Simulation summary

At the r²SCAN level, a Ga atom (with a share of the trapped electrons; neighbours O at 1.84, 1.90 and 2.02 Å; nearest metal Zn at 2.50 Å; 1.49 Å from the defect) at an O vacancy (charge 0; the missing O was bonded to 1 In, 1 Ga and 2 Zn; nearest metals Ga at 1.5 Å, Zn at 1.7 Å, Zn at 2.1 Å, In at 2.4 Å and Zn at 3.4 Å) in amorphous mixed oxide of indium, gallium and zinc in the atomic proportions 4:2:3 (remark: not checked against measurements; a learned potential made the glass; with the core hole its sign may differ) shows an initial-state Ga 1s core-level binding energy shift relative to the Ga average in the defect-free film of 0.13 eV and a Ga 1s binding energy shift in the initial-state approximation, relative to the same atom without the defect of 0.17 eV.
At the PBEsol level, a supported Ni2 cluster on low-cristobalite SiO2(101) covered with OSiMe3 at 2.4 groups/nm² and OH at 2.4 groups/nm² (without surface reaction) (remark: the same calculation in r2SCAN+rVV10 missed its lab check; an atom lies within the surface; rests on an intact structure that is metastable against reacting with the surface) shows an E(heaped or upright) − E(flat-lying) of 0.41 eV.
According to HSE06, Bi on Zr's site in monoclinic ZrO2 (space group P21/c) (net spin 1 μB at charge 0 and 0 μB at charge -1) (remark: one charge is never the lowest (negative U); such barriers missed their lab check, and real ones can be far lower) has a classical barrier for electron capture at charge state 0 (configuration-coordinate diagram) of 1.59 eV and an E_b (Marcus), electron capture, q = 0 of 1.81 eV.
According to PBEsol, magnesium- and tantalum-codoped wurtzite GaN, with 4.17% and 2.08% of cation sites occupied, respectively (zero stress, single Ga45Mg2TaN48 SQS, lowest-energy unconstrained switching path found, 48 f.u. reversed) (remark: not checked against measurements) has a polarization switching barrier of 107.3 meV per formula unit.
According to rev-vdW-DF2, the band of the Mo-O stretch of O bonded to Mo (one mode per cell) at the reacting site before the step O-H* + O-MoO2Cl* → (O)2MoO2* + HCl (earlier: MoO2Cl2 binds at O-H and loses Cl as HCl) on hydroxylated monoclinic HfO2(001) slab carrying 7.6 bridging OH groups per square nanometer (A_cell = 1.1 nm²) (remark: such values missed their lab check in r2SCAN+rVV10) has a harm. freq. of 961 cm-1.
At the ωB97M-V/SMD//B3LYP-D4 level, the reaction Ge(GeH3)(OH)2-GeH3 + H2O (Ge-Ge cleavage, aqueous, Ge cluster model) (no further explicit solvent waters, etchant at 1 M, direct pathway, no adduct) (remark: this method missed its lab check) shows a ΔG of the reactant complex vs. separated reactants (25 °C) of 9.7 kJ mol⁻¹, a transition-state Gibbs energy measured from the separated reactants, for formation of the Ge-O bond, breaking of the Ge-Ge bond and transfer of H, 25 °C of 163.2 kJ mol⁻¹ and a Gibbs free energy of the product complex relative to the separated reactants at 25 °C of 1.4 kJ mol⁻¹.
According to LDA, layered hexagonal AlN alloyed with Be and Si (4.17% and 4.17% of the cation sublattice, respectively), flat layers imposed (fully relaxed, single Al44Be2Si2N48 SQS) (remark: not checked against measurements) has an a lattice parameter of 3.252 Å and a c-axis length of 4.111 Å.
According to r²SCAN with HSE06 band edges, Ba replacing Al in InAl3As4 (space group P-43m) (ordered alloy, elemental reference states for all atomic chemical potentials) (remark: not converged with the cell's size; not checked against measurements) has a defect formation enthalpy with the Fermi energy at midgap of 1.42 eV and a defect charge state q (E_F at midgap) of -1 e.
At the HSE06 level, Ta replacing Ga in GaN (gallium(III) nitride) (charge +1, spin 1/2, about Cs symmetry, nucleus: Ga with 4 N at 1.94 to 1.98 Å, 3.31 Å from the atom with the most spin) shows a ⁶⁹Ga quadrupole coupling constant of 8.32 MHz, a nuclear quadrupole coupling asymmetry η of 0.07, a site spin magnetisation (Voronoi-cell integration) of 0.017 electrons, a s-projected spin magnetization within the atom's PAW sphere of 0.007 electrons, an atomic p spin population ρ_p (PAW sphere) of 0.008 electrons and a d-orbital spin population in the atom's PAW sphere of 0.002 electrons.
According to rev-vdW-DF2, the reaction CH3OH* → CH3O* + H* on Ru(10-15) precovered with 2.2 TMM per nm² (1.35 nm² cell, tmm: trimethylenemethane) (remark: the layer has a lower arrangement that the search missed; counts from the reactant's rearranged layer; the top may be too high, as its layer is in a higher form than the reactant's; the search may have missed a lower arrangement of the layer) has a transition-state O–H bond length for the bond being broken of 1.32 Å, a TS imaginary mode frequency with a frozen slab (absolute value) of 1274 cm-1, a net adsorbate charge at the transition state from Bader analysis of -0.31 e and a zero-point energy correction to the forward activation energy of -0.20 eV.
At the rev-vdW-DF2 level, an ordered monolayer of the alkene C13H27N (Si-H* + R-CH=CH2 → Si-CH2CH2R*, R = 11-aminoundecyl) on H/Si(111) (1 ML, on-top sites) (grafting density 3.91 molecules/nm², 2 per simulation cell) (remark: this kind of calculation missed its lab check) shows a film thickness from the topmost atom of the uncoated substrate to the topmost atom of the monolayer, ignoring hydrogen of 12.3 Å.
At the ωB97M-V//ωB97X-D3(BJ) level, the reactant-side complex (gas-phase ligand exchange, NbI5 + SiH(CH3)3 → NbHI4 + SiI(CH3)3) (S = 0) (remark: not checked against measurements) shows a ΔH(298 K) relative to separated reactants of -49.2 kJ mol⁻¹.
According to LAK on r²SCAN geometries, an O atom (bonded to 3 Ga at 1.89 to 1.96 Å) (the higher in coupling of 2 such) in amorphous Ga-Zn mixed oxide with a molar Ga-to-Zn ratio of 5:1 (quenched, defect-free, sample ID 4) (remark: such values missed their lab check; a learned potential made the glass) has an oxygen-17 quadrupolar coupling C_Q of 5.15 MHz.
According to ωB97M-V/SMD//B3LYP-D4 with no outer waters, the ligand substitution [Mn(H2PO4)(H2O)5]⁺ + H2PO4⁻ → [Mn(H2PO4)2(H2O)4] + H2O in aqueous solution (ligand, in any protonation state: phosphate) (remark: this method missed its lab check; the method's mean absolute error on like measurements is 9.3 log units) has a lg K for complex formation at 25 °C of 6.4 and a standard molar Gibbs energy of reaction at 25 °C of -36.7 kJ mol⁻¹.
At the TASK level, interstitial C near the a-Al2O3/a-InGaZn4O7 interface (in a-Al2O3, 2.0 Å from interface 2, bonded to 1 Al + 2 O for q = +2 and 2 Al + 1 O for q = 0) (remark: one site in one model; one charge is only metastable; includes a wider rearrangement of the stack; not converged with the cell's size; the same calculation in HSE06 missed its lab check) shows a (+2/+1) charge transition level above the VBM of amorphous InGaZn4O7 of 2.85 eV and a (+2/0) charge transition level above the VBM of amorphous InGaZn4O7 of 2.42 eV.
At the BEEF-vdW + harmonic transition-state theory on rescaled rev-vdW-DF2 geometries and vibrations level, F diffusing outward at the Ru/Si-terminated (110) surface of RuSi in the CsCl structure (1.4 fluorine atoms per square nanometer, reaching the best surface site from the best buried site no deeper than 2.15 Å) (remark: not checked against measurements; the shallow and deep sites lie at nearly one depth; a host atom moved far off its site; metastable, as a structure with a displaced host atom lies lower; rough, as the saddle is mainly a motion of other atoms; the saddle leads to a state with a displaced host atom) shows a log₁₀(k/s⁻¹) at 200 °C of 12.5, a log₁₀(k/s⁻¹) at 300 °C of 12.5 and a log₁₀(k/s⁻¹) at 400 °C of 12.6.
At the ωB97M-V/SMD//B3LYP-D4 level, the TS2 structure on the Ge–Si cleavage pathway of Ge(OH)F2-SiH3 (a molecular model of SiGe) reacting with HF in water (3 further explicit waters, etchant at 1 mol/L, associative path; at this point: Ge-Si breaks and H transfer) shows a Wiberg bond order (WBO) of the germanium–silicon bond to the leaving group of 0.41, an IAO net charge q(Ge) of the central atom of 1.65 e and an IAO charge on the leaving Si of 0.56 e.
According to PBEsol, the band of the O-H stretch of weakly hydrogen-bonded OH bonded to two La (one mode per cell) at the reacting site before the step O-H* + HfCl4 → O-HfCl3* + HCl on hydroxylated hexagonal La2O3(0001), with 10.0 OH per nm² (1.2 nm² cell) (remark: not checked against measurements; one of several forms of this termination) has an absolute IR intensity A per cell (E-field perpendicular to the surface) of 0.1 km/mol.
According to optB86b-vdW, bilayer CdI2 (antiparallel, AbC AcB stacking) (registry given bottom first, anions in caps) (remark: not checked against measurements; sensitive to the choice of valence shells) has a vertical separation between the closest atomic planes of neighboring layers of 3.416 Å.
According to HSE06 on r²SCAN geometries, Ru interstitial in a-SrTiO3 (charge state 0, averaged over the lowest-energy site in each cell) (remark: not checked against measurements; a learned potential made the glass) has a solution energy referenced to the isolated Ru atom of -2.85 eV.
According to r²SCAN, Y,P-codoped polar orthorhombic HfO2 (Pca2₁) with 3.12% Y and 3.12% P on the cation sites (no applied stress, Hf30YPO64 quasirandom supercell (one configuration), homogeneous reversal via polar-spacer layer interchange) (remark: not checked against measurements) has an energy of the polarization-reversed state with respect to the starting state, for a fixed dopant arrangement of 3.0 meV per formula unit and a P_sp (half the switching charge along c) of 42.1 μC/cm².
At the HSE06 level, As on C's site next to a vacancy of C in C (space group Fd-3m) (net spin 1 μB at charge 0 and 0 μB at charge -1) (remark: such values missed their lab check) shows a Franck–Condon energy E_FC in final charge state 0, from the ground-state geometry of initial charge state -1 of 0.08 eV, a Huang–Rhys factor in charge state 0, starting from the geometry of charge state -1 of 0.79, an effective phonon energy ħΩ in charge state 0, along the 0/-1 configuration coordinate of 104 meV, a Franck–Condon energy E_FC in final charge state -1, from the ground-state geometry of initial charge state 0 of 0.09 eV, a Huang–Rhys factor in charge state -1, starting from the geometry of charge state 0 of 0.79 and an effective phonon energy ħΩ in charge state -1, along the 0/-1 configuration coordinate of 108 meV.
At the r²SCAN-D4/SMD//B3LYP-D4 level, Si-Si bond cleavage in SiH2(SiH3)-SiH3 (a cluster model of silicon) by HF2⁻ in aqueous solution (microsolvated by 4 extra waters, 1 mol/L etchant, associative route) (remark: this method missed its lab check) shows a ΔG of the reactant complex vs. separated reactants (25 °C) of 29.8 kJ mol⁻¹, a G_rel of the 1st TS (Si–F formation with 2-fold H transfer, 25 °C, separated reactants as reference) of 60.3 kJ mol⁻¹, a free energy of the adduct intermediate relative to the isolated reactants at 25 °C of 57.7 kJ mol⁻¹, a second transition-state free energy at 25 °C for silicon–silicon bond cleavage with 2 hydrogen transfers, referenced to infinitely separated reactants of 101.1 kJ mol⁻¹ and a Gibbs free energy of the product complex relative to the separated reactants at 25 °C of -44.8 kJ mol⁻¹.
According to HSE06, Co replacing Al in InAl3P4 (space group P-43m) (alloy with ordered site occupancies) (remark: this method missed its lab check on levels) has a 300 K emission peak width (FWHM) for capture of a CBM electron by the 0 charge state of 0.24 eV.
At the HISS level, the O_N substitutional defect near the Al2O3/GaN(0001) interface (3.5-Å depth in GaN relative to interface 2, (000-1) (N-polar) GaN face adjoining Al2O3, bonded to 4 Ga atoms) (remark: one site in one model; shallow levels aren't counted) shows a q (E_VBM ≤ E_F ≤ E_CBM, GaN) of 1 e.
At the PBEsol level, ZnO (wurtzite), Ga content 12.5% of cation sites, compensating cation vacancies 6.25% of cation sites (unstressed single-domain crystal, disorder represented by a single Zn39Ga6O48 quasirandom cell) (remark: the same calculation in r2SCAN+rVV10 missed its lab check) shows a piezoelectric coefficient d33 of 13.0 pm/V, a piezoelectric coefficient d31 of -5.8 pm/V, a piezoelectric coefficient d15 of -12.1 pm/V and an effective piezoelectric coefficient d33,f of a clamped film along c of 7.28 pm/V.
According to PBEsol, the band of the C-C stretch of CH bonded to two C and Hf (the lower in wavenumber of 2 such; one mode per cell) at the reacting site after the step N-H* + HfCp(NMe2)3 → N-Hf(C5H5)(NMe2)2* + HNMe2 on β-phase Si3N4 (0001) surface with areal densities of 6.0 NH2/nm² and 6.0 NH/nm² (A_cell = 1.5 nm²) (remark: not checked against measurements; the product may have lower forms; rough, from few k-points) has an infrared intensity per cell, sum of the two in-plane polarizations of 0.0 km/mol.
According to ωB97M-V/SMD//B3LYP-D4, NH3-promoted aqueous Ge-Ge hydrolysis in germanium modeled as the GeH2(OH)-GeH3 cluster (extra explicit waters: 3, etchant: 1 M, mechanism: direct (no adduct), path: alternative to the lowest found) (remark: this method missed its lab check; ωB97M-V's barriers for Ge and SiGe are far above those from measured etch rates) has a Gibbs free energy barrier at 25 °C (largest rise from the reactants or any preceding minimum) of 116.9 kJ mol⁻¹.
At the PBEsol level, antipolar orthorhombic (Pbca) ZrO2 with Y on 6.25% of the cation sites and H on 3.12% of the anion sites (stress-free, one quasi-random Zr30Y2O62H2 cell) (remark: not checked against measurements) shows a ΔE relative to the polar Pca2_1 phase of -7.7 meV per formula unit.
According to r²SCAN, an O atom (bonded to 1 In and 3 Zn; 2.89 Å from the defect) at interstitial H (charge -1; as H on metal; nearest metals Zn at 1.6 Å, In at 1.9 Å, Zn at 2.5 Å, Ga at 3.5 Å and Ga at 3.5 Å) in glassy InGaZnO4 (remark: not checked against measurements; a learned potential made the glass; usually not the lowest form at this charge; without the cell's charged background, about 0.2 eV higher per unit of positive charge; with the core hole its sign may differ) has an initial-state O 1s core-level binding energy shift relative to the O average in the defect-free film of -0.17 eV and an O 1s binding energy shift in the initial-state approximation, relative to the same atom without the defect of -0.10 eV.
According to (RPA+rSE)@PBEsol//r²SCAN+rVV10, the reaction HF(g) → HF(surface, split or whole) on asymmetric-dimer Si0.5Ge0.5(100)-p(2×2) dosed from the pristine state to 6.5 adsorbed HF per nm² (A = 1.23 nm² per surface cell) (remark: r2SCAN+rVV10 missed its lab check on metals; a rebuilt layer, which a real surface needn't reach; one random arrangement of the alloy) has an average reaction energy from zero to this coverage of -2.24 eV.
According to r²SCAN with a full core hole, an O atom (neighbours Ga at 1.93 Å (which has 4 O), In at 2.11 Å (5 O), In at 2.13 Å (5 O), In at 2.24 Å (6 O)) in amorphous mixed oxide of indium, gallium and zinc in the atomic proportions 4:1:1 (quenched structure 5, no defects, broadening of 1 eV, energy axis shifted so the ZnO peak matches experiment) (remark: not checked against measurements; a learned potential made the glass) has an O K-edge XANES peak height (absolute cross section, peak 1 of 5) of 1.08 Mb, an O K-edge absorption cross section at the 2nd of 5 peaks of 0.72 Mb, an O K-edge XAS peak height (absolute cross section, 3rd of 5 peaks) of 0.82 Mb, a σ_abs at the 4th of 5 O K-edge maxima of 0.45 Mb and a σ_abs at the 5th of 5 O K-edge maxima of 0.47 Mb.